First-principles data

With DFT-PBE, we obtain for tetragonal ordered Sn0.5Ge0.5O2 in I4_1md (remark: doubtful: it includes the strain energy of another functional's geometry) an energy of formation of -1.57 eV per atom.
Calculations on TiNbO4 in P-421m with DFT-PBE yield an energy of formation of -2.77 eV per atom.